Computed values

At the HSE06 on r²SCAN geometries level, an O atom (bonded to 1 Ga and 2 Zn at 1.81 to 1.92 Å) (the higher in coupling of 2 such) in gallium zinc oxide (amorphous, 1 Ga per 5 Zn) (pristine, quenched model 6) (remark: such values missed their lab check; a learned potential made the glass) shows a ¹⁷O quadrupolar coupling constant C_Q of 4.45 MHz.

At the level of a mean-field microkinetic model on rev-vdW-DF2 (worse than guessing on published processes), the TiBr4/SiH2I2 thermal ALD process for TiSi2 on Si-terminated C49 TiSi2(021) (a < c < b setting) (doses: 10 Pa for 2 s then 100 Pa for 10 s, with 5 s purges) (remark: this model missed its lab check; some by-products' volatility is assumed; no growth of TiSi2; that may be false, as this functional puts deposition too far uphill) shows a net Si gain per ALD cycle at a substrate temperature of 100 °C of 0.00 atoms/nm², a net Ti gain per ALD cycle at a substrate temperature of 100 °C of 0.00 atoms/nm², a net Si gain per ALD cycle at a substrate temperature of 200 °C of 0.00 atoms/nm², a net Ti gain per ALD cycle at a substrate temperature of 200 °C of 0.00 atoms/nm², a net Si gain per ALD cycle at a substrate temperature of 300 °C of 0.00 atoms/nm² and a net Ti gain per ALD cycle at a substrate temperature of 300 °C of 0.00 atoms/nm².

According to DFT-r2SCAN, a molybdenum substitutional on titanium in rutile TiO2 (spin magnetic moments of 1 and 2 μB in charge states +1 and 0, respectively) (remark: depends on the cell's size; from an extrapolated curve; such values missed their lab check) has a ΔE_rel at q = 0, initial geometry q = +1 of 0.58 eV and a mean number of phonons emitted (Huang–Rhys factor) on relaxing in charge state 0 from the charge +1 geometry of 17.

At the DFT-r2SCAN level, zinc diffusing interstitially in Ta2C (space group P-3m1) (remark: not checked against measurements) shows an in-plane migration barrier, (001) plane of 3.60 eV, an upper-bound activation energy for migration in three dimensions of 4.37 eV and a formation energy of the highest transition state for Zn migration, referenced to bulk Zn of 8.46 eV.

At the optB88-vdW//rev-vdW-DF2 level, Sc(CH3NCH2)(N(CH3)2) adsorbed on Sc/Si-terminated ScSi(010) (axes c < a < b) (remark: the same calculation in rev-vdW-DF2 missed its lab check) shows a formation energy (reference phases: Sc(s), CH4(g), NH3(g), H2(g)) of 0.65 eV.

At the DD-PBE0 on HSE06 geometries level, a nitrogen substitutional on oxygen next to a gallium substitutional on magnesium in MgO (space group Fm-3m) (charge +1, spin 1/2, about C2v symmetry, nucleus: Ga with 1 N at 1.99 Å and 5 O at 2.02 to 2.06 Å, part of the defect, 1.99 Å from the atom with the most spin) (remark: the isotropic part lacks core polarization) shows a Fermi contact term for ⁶⁹Ga of -110 MHz and a dipolar hyperfine coupling T(⁶⁹Ga) (A∥ = A_iso + 2T) of 1.11 MHz.

At the r²SCAN ΔSCF on r²SCAN+rVV10 geometries level, a B atom (bonded to 3 Cl, and to O of the surface) of intact adsorbed BCl3 on OH/NH-terminated β-Si3N4(0001) with 6.0 OH nm⁻² and 6.0 NH nm⁻² (θ = 0.67 nm⁻²) (remark: not checked against measurements; the surface is metastable, as it has a lower form; a bond of the surface opens) shows a ΔE_B(B 1s) relative to B bound to 3 Cl in BCl3(g) of -1.88 eV, a ΔBE_initial(B 1s) vs. B bonded to 3 Cl in BCl3(g) of -0.70 eV and a core-hole screening part of the B 1s CLS relative to B coordinated to 3 Cl in an isolated BCl3 molecule of -1.18 eV.

At the r²SCAN+rVV10 level, a C atom (bonded to 2 F, and to O and Ti of the surface) of intact adsorbed CF2 on TiN(111), with a full layer of O in the places of the next N, and H on one O in three (coverage 1.08 per nm²) (remark: an idealized termination; at best metastable, as a reacted form is lower) shows a C-F bond distance of 1.37 Å, a d(C–O_surf) of 1.38 Å, a d(C–Ti_surf) of 2.12 Å and a height along the surface normal, measured from the adsorbate-free slab's topmost heavy atom of 1.0 Å.

According to harmonic transition-state theory on RPBE//rev-vdW-DF2, the reaction Ti(N(CH3)2)2Cl2* → Ti(N(CH3)2)2Cl* + Cl* on Al-terminated Al3Ti(110) precovered with 5.0 C2H5 per nm² (in-plane cell area 1.4 nm²) (remark: only an estimate, as no saddle converged; may be too fast, as any rise to the separated fragments isn't counted; the reactant is unbound in this method, so this means little) has a log10 of the forward rate coefficient in s⁻¹ at 200 °C of -12.0, a log10 of the forward rate coefficient in s⁻¹ at 300 °C of -8.0 and a log10 of the forward rate coefficient in s⁻¹ at 400 °C of -5.2.

According to PBEsol ΔSCF on r²SCAN+rVV10 geometries, an O atom (bonded to C and Al; accepting an H bond from O; one of 3 alike) of intact adsorbed Al(OiPr)3 on α-Al2O3 (0001) (hydroxylated, bridging OH: 15.3 nm⁻²) (θ = 0.73 nm⁻²) (remark: not checked against measurements) has a core-level O 1s binding-energy shift (relative to O bonded to C and Al in gaseous Al(OiPr)3) of -1.34 eV.

According to RPBE//rev-vdW-DF2, the surface reaction Al(C2H5)2F_ads → Al(C2H5)F_ads + C2H5_ads on NiAl(100), Al termination (remark: this method puts whole depositions too far uphill) has a surface reaction energy ΔE, each adsorbate in its own cell of -0.74 eV.

According to PBEsol on r²SCAN+rVV10 geometries, an orthorhombic (Pca2_1) Hf0.5Zr0.5O2(001) ferroelectric capacitor with Mo(110) electrodes at zero bias (8-cation-plane ordered film, bcc Mo strained to the film lattice, abrupt single-domain model, cubic fluorite as the zero of polarization, at the top interface every outermost cation replaced by V and 1/2 O added for each, P directed away from the top interface) (remark: not checked against measurements; sensitive to spin) has an electric field in the film perpendicular to the interfaces (positive in the polarisation direction) of -3.9 MV/cm.

At the HSE06 on r²SCAN geometries level, a Ga atom (bonded to 4 O at 1.80 to 1.87 Å) in Ga2O3 in the amorphous phase (pristine, quenched model 7) (remark: such values missed their lab check; a learned potential made the glass) shows a ⁷¹Ga quadrupolar coupling constant C_Q of 15.8 MHz.

According to harmonic transition-state theory on r²SCAN+rVV10//rev-vdW-DF2, the reaction Al(EtCp)I* → Al(EtCp)* + I* on Al-terminated Ni2Al3(10-11) (remark: the same calculation in rev-vdW-DF2 missed its lab check on barriers) has a log10 of the forward rate coefficient in s⁻¹ at 200 °C of 11.6, a log10 of the forward rate coefficient in s⁻¹ at 300 °C of 11.7, a log10 of the forward rate coefficient in s⁻¹ at 400 °C of 11.7 and a log10(k_rev/s⁻¹) at 300 °C, per site at unit coverages of 8.3.

According to DFT-HSE06, Sn on Al's site in Al4Sb3As (space group P-43m) (an ordered alloy, with the pure elements as reservoirs) (remark: not checked against measurements) has a ΔH_f (E_F = E_VBM + E_g/2) of 0.94 eV, a lowest-formation-energy charge state at midgap of 1 e and a formation energy in the +1 charge state with the Fermi level at the valence band maximum of 0.22 eV.

At the DFT-r2SCAN level, an O atom (bonded to 3 Ga; 3.15 Å from the defect) at an O vacancy (charge +2; the missing O was bonded to 3 Ga; nearest metals Ga at 2.1 Å, Ga at 2.6 Å, Ga at 2.7 Å, Ga at 2.9 Å and Ga at 3.8 Å) in gallium zinc oxide (amorphous, 5 Ga per 1 Zn) (remark: such values missed their lab check; a learned potential made the glass; includes a lasting rearrangement of the glass) shows a ¹⁷O quadrupolar coupling constant C_Q of 4.31 MHz and a η_Q of 0.39.

At the r²SCAN+rVV10 level, a (110)-oriented BaTiO3/CaTiO3 perovskite superlattice (1/1 superlattice, fully relaxed, space group Amm2) (remark: not checked against measurements; functionals give different forms of the perovskite cell) shows a proportion of the valence band edge derived from oxygen states of 0.99 and a normalised weight w_Ti at the conduction band edge of 0.95.

At the rev-vdW-DF2 level, Ni/β-antimonene (adatom on a free-standing monolayer) (remark: not checked against measurements) shows a binding energy of the free neutral atom to the sheet (positive if bound) of 4.09 eV.

According to RPBE//rev-vdW-DF2, the reaction ScCp3* → ScCp2* + (Cp)* on Al/Sc-terminated Al3Sc(111) precovered with 2.5 (Cp) per nm² (in-plane cell area 2.03 nm²) (remark: the surface itself rearranges; an adsorbed state may be short-lived; only an estimate, as no saddle converged; the reactant is unbound in this method, so this means little) has an activation barrier relative to the adsorbed reactant of 0.96 eV.

According to PBEsol ΔSCF on r²SCAN geometries, an O atom (bonded to 2 Hf at 2.02 to 2.06 Å and 1 Mg at 2.06 Å; bonded to the added Mg; 4.5 Å into the monoclinic HfO2(010) from the electrode's outer plane) at Mg on Hf's site (3.2 Å into the monoclinic HfO2(010) from the electrode's outer plane) in a stack of Mo(110)/monoclinic HfO2(010)/Mo(110) with an excess of 5.6 O atoms nm⁻² (remark: atoms' shifts narrowly missed their lab check; one small model of the interface) has an O 1s chemical shift relative to the same atom in the absence of the defect of -0.49 eV, an initial-state O 1s binding energy shift relative to the same atom in the defect-free structure of -0.60 eV and an O 1s chemical shift due to final-state effects, relative to the same atom in the defect-free system of 0.11 eV.

According to DFT-PBEsol, silver diffusion along the CSL heterointerface of Cu(111) and Ru(0001) (near-coincidence match 13:12, rotated through 16.1°, Ru layer strained in plane by -2.7% and -2.7%) (remark: the same calculation in r2SCAN missed its lab check; an idealized interface) has a migration barrier of the Ag_Cu–V_Cu complex in the [-101] direction of 0.86 eV and a migration barrier of the Ag_Cu–V_Cu complex in the [1-21] direction of 0.86 eV.

At the DFT-HSE06 level, F on C's site next to vanadium (V, which isn't a vacancy) on Si's site in 4H-SiC (space group P63mc) (4H polytype, charge +3, spin 1/2, on the quasi-cubic site of C and the quasi-cubic site of Si, about C1 symmetry, nucleus: C with 3 Si at 1.86 to 1.92 Å and 1 V at 1.89 Å, 1.89 Å from the atom with the most spin) shows a principal ¹³C hyperfine coupling constant of smallest magnitude of -15.5 MHz, a principal ¹³C hyperfine coupling constant of intermediate magnitude of -16.2 MHz, an A(¹³C) principal value (largest in magnitude) of -20.8 MHz and a part of the ¹³C hyperfine constant a_iso due to core-electron spin polarization of 5.70 MHz.

At the DFT-r2SCAN level, a Zn atom (bonded to 4 O; 2.21 Å from the defect) at an O vacancy (charge +2; the missing O was bonded to 1 In and 3 Zn; nearest metals Zn at 2.2 Å, Zn at 2.2 Å, Zn at 2.3 Å, In at 2.4 Å and Zn at 3.0 Å) in amorphous multicomponent oxide with In, Ga and Zn cations in a mole ratio of 1:3:6 (remark: not checked against measurements; a learned potential made the glass; includes a lasting rearrangement of the glass; without the cell's charged background, about 0.2 eV higher per unit of positive charge; with the core hole its sign may differ) shows an initial-state contribution to the Zn 1s binding energy shift from the average over Zn atoms in the defect-free film of 0.39 eV and a Zn 1s BE shift (initial state only, same atom, defective minus pristine) of 0.48 eV.

According to HSE06//r²SCAN+rVV10, the reaction 1/2 S2(g) → S(surface) on S/Si(100), coverage 0.8 S nm⁻², adsorbed on the clean p(2×2) buckled-dimer reconstruction (surface area of 1.18 nm² per cell) (remark: r2SCAN+rVV10 missed its lab check on metals) has an integral reaction energy at this coverage, averaged from zero coverage of -2.45 eV.

At the PBEsol on HSE06 geometries level, an yttrium substitutional on zirconium next to a scandium substitutional on hafnium in ordered Hf0.5Zr0.5O2 (space group Pc) (polar orthorhombic phase, Hf and Zr in alternate (001) planes, charge -1, spin 1/2, about C1 symmetry, nucleus: Zr with 7 O at 1.99 to 2.27 Å, 3.13 Å from the atom with the most spin) (remark: this charge is never the stable one) shows a quadrupole interaction constant eQV_zz/h for zirconium-91 of 29.4 MHz and a net unpaired spin inside the atomic Voronoi polyhedron of -0.004 electrons.

At the r²SCAN+rVV10 level, the reaction AsH3(g) + Cl* → AsH2* + HCl(g) (exchange with a surface group; the molecule's H atom bonds to the surface group's Cl atom, and the rest of the molecule stays on the surface) at a surface Ga atom on otherwise clean GaSb(110) surface (H on an adjacent Sb, 1.58 nm² surface cell) shows a difference in zero-point energy between the transition state and the adsorbed state of -0.05 eV, a ZPE contribution to the saddle-point energy relative to the separated reactants of 0.01 eV, a ZPE shift of the initial-state adsorption energy (before reaction) of 0.06 eV and a zero-point correction to ΔE_rxn, from the separated reactants to the separated products of -0.02 eV.

At the r²SCAN+rVV10 level, a bilayer of MoSSe (Se-Mo-S from the bottom) on MoSSe (S-Mo-Se from the bottom) sliding from AbA BcB to AbA CaC stacking (at +4% biaxial strain, sites lettered from the bottom, anions in capitals) (remark: not checked against measurements) shows a sliding energy barrier per unit area of 1.641 meV/Å^2, an interlayer shear strength of 426 MPa, a C11 (2D, monolayer) of 99.2 N/m and a C12 (2D, monolayer) of 24.8 N/m.

According to r²SCAN molecular dynamics, one impact of a neutral 25 eV Ar atom on α-quartz SiO2(0001) with 9.7 geminal silanols per nm², after adding 5.6 HCl per nm² (incident along the normal, on a line that passes 1.41 Å from Cl 2.6 Å above the top and 1.92 Å from H 2.7 Å above the top, slab at 0 K, depths below the host's highest atom, negative above it) (remark: the total energy wasn't well conserved; one trajectory, not a mean) has an instantaneous projectile kinetic energy (t = 34 fs) of 16.23 eV, an instantaneous projectile kinetic energy (t = 41.3 fs) of 16.19 eV, an instantaneous projectile kinetic energy (t = 86.8 fs) of 4.76 eV, an instantaneous projectile kinetic energy (t = 234.8 fs) of 0.96 eV, an instantaneous projectile kinetic energy (t = 341.4 fs) of 1.15 eV and an instantaneous projectile kinetic energy (t = 467.9 fs) of 1.27 eV.

At the DFT-PBEsol level, vanadium (V, which isn't a vacancy) on Ni's site next to a vacancy of Ni in Ni (space group Fm-3m) (in the lowest form on its migration path) shows an on-site magnetic moment of the solute of -0.5 μ_B and a ΔM_tot (defective minus pristine cell) of -4.8 μ_B.

At the RPBE level, Co grain-boundary diffusion in fcc Rh along the Σ5 (210)[001] symmetric tilt boundary (remark: the same calculation in r2SCAN missed its lab check) shows a migration barrier of the Co_Rh–V_Rh complex in the [001] direction of 1.17 eV, a migration barrier of the Co_Rh–V_Rh complex in the [1-20] direction of 1.43 eV, a Co interstitial(cy) migration barrier along [001] of 1.17 eV and a Co interstitial(cy) migration barrier along [1-20] of 1.68 eV.

At the DD-PBE0 on HSE06 geometries level, a strontium substitutional on hafnium next to a strontium substitutional on hafnium in o-HfO2 (space group Pca21) (charge 0, spin 1, about C1 symmetry, nucleus: O with 3 Hf at 2.12 to 2.22 Å and 1 O at 2.23 Å, 5.15 Å from the atom with the most spin) (remark: the electron may be partly the host's own) shows a ¹⁷O isotropic hyperfine coupling constant of -28.2 MHz, an electron–nuclear dipolar coupling constant T for ¹⁷O (A∥ = A_iso + 2T) of -36.6 MHz, a ¹⁷O C_Q of -6.07 MHz and a net unpaired spin inside the atomic Voronoi polyhedron of 0.451 electrons.

According to PBEsol on r²SCAN geometries, Ca on Nb's site in NbN (space group P-6m2) (remark: not checked against measurements; a structure wasn't relaxed in its final electronic state) has a Ca impurity formation energy, referenced to bulk Ca and bulk Nb of 2.49 eV.